Q: What does r2SCAN give for Tb<sub>4</sub>CS<sub>2</sub> (space group No. 65)?
A: The atomic volume is 23 Å³/atom.